DFT results

We ran r²SCAN on Ra2GdPaO6 in Fm-3m and found that its depth of the other spin channel's band edge below the valence band maximum is 0.33 eV and its fully spin-polarised energy range at the bottom of the conduction band is 0.00 eV.
When C₁₂H₁₂CdN₁₂ in P1̄ is calculated with r²SCAN+rVV10, the incompressibility is 17 GPa.